First-principles data

When Ni_{Al} in corundum (Al2O3) (charge 0, spin 1/2, about C1 symmetry, nucleus: O with 3 Al at 1.84 to 1.96 Å and 1 Ni at 2.01 Å, 2.01 Å from the atom with the most spin) is calculated with HSE06, the ¹⁷O isotropic hyperfine coupling constant is -43.9 MHz, the ¹⁷O dipolar hyperfine coupling T (A∥ = a_iso + 2T) is -12.7 MHz, the e²qQ/h for ¹⁷O is 2.68 MHz, the EFG asymmetry parameter η is 0.46, the site spin magnetisation (Voronoi-cell integration) is 0.066 electrons and the Ns↑ − Ns↓ in the atom's PAW sphere is 0.005 electrons.
We ran PBEsol on HSE06 geometries on Nb_{Zr}–F_{i} in baddeleyite (ZrO2) (charge -2, spin 1, about C1 symmetry, nucleus: O with 3 Zr at 2.15 to 2.26 Å and 1 Nb at 2.18 Å, 2.18 Å from the atom with the most spin) and found that its ¹⁷O isotropic hyperfine coupling constant is 1.49 MHz, its ¹⁷O dipolar hyperfine coupling T (A∥ = a_iso + 2T) is 2.00 MHz, its e²qQ/h for ¹⁷O is 1.02 MHz and its site spin magnetisation (Voronoi-cell integration) is 0.065 electrons.
When C_{O}–Mg_{Hf} in monoclinic HfO2 in #14 (charge 0, spin 1, on the O site with 3 Hf at a mean 2.08 Å, about C1 symmetry, nucleus: O with 3 Hf at 2.02 to 2.11 Å, 2.73 Å from the atom with the most spin) is calculated with HSE06 (remark: the ground state is unsure), the ¹⁷O isotropic hyperfine coupling constant is -8.58 MHz, the ¹⁷O dipolar hyperfine coupling T (A∥ = a_iso + 2T) is -3.11 MHz, the site spin magnetisation (Voronoi-cell integration) is 0.042 electrons, the Ns↑ − Ns↓ in the atom's PAW sphere is 0.002 electrons and the spin-up minus spin-down p occupation in the atom's PAW sphere is 0.028 electrons.
We ran DD-PBE0 on HSE06 geometries on Cl on O's site next to N on O's site in beta-Ga2O3 in C2/m (charge +1, spin 1/2, on the O site with 3 Ga at a mean 1.91 Å and the O site with 3 Ga at a mean 1.87 Å, about C1 symmetry, nucleus: O with 3 Ga at 1.80 to 1.95 Å, 2.97 Å from the atom with the most spin) and found that its ¹⁷O isotropic hyperfine coupling constant is -4.54 MHz, its ¹⁷O dipolar hyperfine coupling T (A∥ = a_iso + 2T) is -3.42 MHz, its e²qQ/h for ¹⁷O is 6.37 MHz and its site spin magnetisation (Voronoi-cell integration) is 0.019 electrons.
We ran r²SCAN on HSE06 geometries on Si_{Hf}–O_{i} in ordered Hf0.5Zr0.5O2 in #7 (polar orthorhombic phase, Hf and Zr in alternate (001) planes, charge +1, spin 1/2, about C1 symmetry, nucleus: O with 1 O at 1.31 Å and 1 Si at 1.83 Å, part of the defect and with the most spin) (remark: this charge is never the stable one; in a test radical the isotropic part was over 25% off the all-electron value) and found that its ¹⁷O isotropic hyperfine coupling constant is -75.8 MHz and its ¹⁷O dipolar hyperfine coupling T (A∥ = a_iso + 2T) is -93.5 MHz.
We ran r²SCAN on HSE06 geometries on Sb_{Hf} in HfSiO4 in #141 (charge -2, spin 1/2, about D2d symmetry, nucleus: O with 1 Si at 1.65 Å and 2 Hf at 2.08 to 2.21 Å, 4.31 Å from the atom with the most spin, mean of 4 alike) (remark: this charge is never the stable one; in a test radical the isotropic part was over 25% off the all-electron value) and found that its ¹⁷O isotropic hyperfine coupling constant is -3.40 MHz and its ¹⁷O dipolar hyperfine coupling T (A∥ = a_iso + 2T) is -0.34 MHz.